compound & space group & case & theory & result \\
\hline
Ca$_{5}$Y$_{2}$S$_{8}$ & No. 71 & - & r2SCAN meta-GGA & formation energy -2.43 eV per atom \\
ThPtGe & F-43m & - & r2SCAN+rVV10 & volume 23.9 Å³ per atom \\
GdY$_{2}$Pd$_{3}$ & No. 123 & - & r2SCAN meta-GGA & largest atomic moment 7.11 μB; magnetisation 0.00 T; size of the spin polarisation at Fermi level 0.0 %; lead of parallel spins over the best other order -6 meV per magnetic atom \\
Hf$_{4}$CS & No. 194 & (0001) surface & r2SCAN meta-GGA & surface energy 1.57 J/m² \\
LuPS & No. 62 & - & r2SCAN meta-GGA & formation energy -1.70 eV per atom \\
Zn3S2F2 & C2/c & - & r2SCAN+rVV10 & density 4.35 g/cm³; cohesive energy 3.49 eV/atom \\
Sc2NiGa8 & P4/mmm & - & r2SCAN meta-GGA & magnetic moment 0.00 μB per atom \\
double perovskite Ca$_{2}$GaTaO$_{6}$ & - & - & r2SCAN meta-GGA & density 6.18 g/cm³; energy above competing phases -18 meV/atom; cohesive energy 6.25 eV/atom \\